Simulation summary

ZnPt2 (space group I4/mmm, #139) by r²SCAN => total DOS at the Fermi energy calculated with SOC 0.41 per eV per atom, SOC-corrected cohesive energy 4.33 eV/atom
HgPd4Li2Ge (space group R-3m, #166) by r²SCAN => total DOS at the Fermi energy calculated with SOC 0.43 per eV per atom
Zn2Rh4MnHf (space group P4/mmm, #123) by r²SCAN => total DOS at the Fermi energy calculated with SOC 0.46 per eV per atom, SOC-corrected cohesive energy 4.85 eV/atom
Ga2La8Sb (space group C2/m, #12) by r²SCAN => total DOS at the Fermi energy calculated with SOC 0.96 per eV per atom